Q: What does r²SCAN0 give for spinel FeO₄V₂?
A: The lattice parameter along the a axis is 8.438 Å.
In the lab, FeO4V2 (Fd-3m) shows a = 8.454 Å (cubic spinel, 298 K).